{"formula": "a single Mo adatom on Co(0001) with Ag in a quarter of its top layer", "xc": "transition-state theory on RPBE", "remark": "not checked against measurements; functionals disagree on its spin; the added element's arrangement is assumed", "jump rate per path along the easiest diffusion direction at 25 °C [s⁻¹]": 1.5e-08, "jump rate per path along the easiest diffusion direction at 100 °C [s⁻¹]": 0.00021, "jump rate per path along the easiest diffusion direction at 250 °C [s⁻¹]": 11, "jump rate per path along the easiest diffusion direction at 400 °C [s⁻¹]": 4700}
{"formula": "single Mo adatom on 1.5% biaxially tensile-strained Cu(100)", "xc": "transition-state theory on PBEsol with r²SCAN+rVV10's prefactor", "remark": "not checked against measurements", "jump rate per path along the easiest diffusion direction at 25 °C [s⁻¹]": 120, "jump rate per path along the easiest diffusion direction at 100 °C [s⁻¹]": 14000, "jump rate per path along the easiest diffusion direction at 250 °C [s⁻¹]": 3.4e+06, "jump rate per path along the easiest diffusion direction at 400 °C [s⁻¹]": 7e+07}
{"formula": "Au/Ru(0001) (single adatom, 1 ML H in fcc hollows)", "xc": "transition-state theory on r²SCAN+rVV10", "remark": "this method missed its lab check on barriers; the prefactor is assumed, and may be tenfold off", "jump rate per path along the easiest diffusion direction at 25 °C [s⁻¹]": 7.5e+07, "jump rate per path along the easiest diffusion direction at 100 °C [s⁻¹]": 9.1e+08, "jump rate per path along the easiest diffusion direction at 250 °C [s⁻¹]": 1.7e+10, "jump rate per path along the easiest diffusion direction at 400 °C [s⁻¹]": 9.3e+10}
{"formula": "a single W adatom on Mo(110) with Si in a quarter of its top layer", "xc": "transition-state theory on PBEsol with r²SCAN+rVV10's prefactor", "remark": "not checked against measurements; the added element's arrangement is assumed", "jump rate per path along the easiest diffusion direction at 25 °C [s⁻¹]": 6.4e-06, "jump rate per path along the easiest diffusion direction at 100 °C [s⁻¹]": 0.023, "jump rate per path along the easiest diffusion direction at 250 °C [s⁻¹]": 260, "jump rate per path along the easiest diffusion direction at 400 °C [s⁻¹]": 46000}